Computed values

r2SCAN meta-GGA gives Cs2Mg3SnP4 (space group Ibam) a magnetic moment of 0.00 μB per atom.
r2SCAN meta-GGA predicts that hexagonal Zr₁₀In₃Bi₃ (space group P-62m) has a magnetic moment of 0.00 μB per atom.
r2SCAN meta-GGA predicts that orthorhombic ScTaB₄ (space group Immm) has a magnetic moment of 0.00 μB per atom.
r2SCAN+rVV10 predicts that alpha-BaAl₂Ge₂ has a magnetic moment of 0.00 μB per atom.